Simulation summary

PET-OMat-S (machine-learned potential) run on TaV2MoO6 [R3, rhombohedral], +1.6% biaxial strain in the (0001) plane (remark: doubtful: it relaxed to a cell whose proportions differ from the given one's by over 8%) finished: average volume per atom = 12 A^3/atom
DFT-PBEsol run on Pb3Y2MoO9 [P-3m1] finished: average volume per atom = 15 A^3/atom